Simulation summary

Compound; Symmetry; Case; Theory; Result
LaNiO3; R-3c; (10-14) surface; r²SCAN; work function 5.64 eV
Sr2RhSe3F; P21/c, no. 14; -; r²SCAN; "density 5.34 g/cm³; energy above competing phases 74 meV/atom; cohesive energy 4.54 eV/atom"
Y2CoSe2F4; P-1, no. 2; -; r²SCAN+rVV10; net moment 0.00 μB per atom
Mo2CoAs3; P21/c, no. 14; -; a learned potential, on a structure that the potential relaxed and DFT didn't; "volume by a learned potential, on a structure that it relaxed and DFT didn't 15.26 Å³ per atom; formation energy by a learned potential, on a structure that it relaxed and DFT didn't -0.269 eV per atom; energy above rivals by a learned potential, on a structure that it relaxed and DFT didn't 62 meV per atom"
CuZn2(PO4)2; I4cm, no. 108; -; r²SCAN; "largest atomic moment 0.69 μB; magnetisation 0.00 T; lead of parallel spins over the best other order -40 meV per magnetic atom"
TcO3; Pm-3m; -; r²SCAN; energy of formation -1.46 eV per atom
Ba6Ni3ScHfRuO18; R3m; -; r²SCAN+U; "shear modulus 76 GPa; Young's modulus 194 GPa"
Sn3As2; R-3m, no. 166; NM calculation; r²SCAN+rVV10; energy of formation -0.01 eV per atom
AuRuF7; P-1, no. 2; -; r²SCAN+rVV10; energy of formation -1.58 eV per atom
ZrMo2O6; P-31m, no. 162; -; r²SCAN; volume 11.6 Å³ per atom
MgSi5; P31m, no. 157; -; r²SCAN; energy of formation 0.00 eV per atom
CrMoF7; P-1, no. 2; -; HSE06+D3; volume 13.4 Å³ per atom